Calculated properties

Calculations on the band of the antisymmetric C-H stretch of CH3 bonded to O (2 modes per cell) at the reacting site after the step O-H* + SiMe3(OMe) → O-SiMe2(OMe)* + CH4 on (101) surface of α-cristobalite SiO2 with 4.9 Q³ silanols/nm² (1.6 nm² cell) with DFT-PBEsol (remark: not checked against measurements; the product may have lower forms; rough, from few k-points) yield an infrared intensity (per cell, summed over both in-plane directions) of 21 km/mol.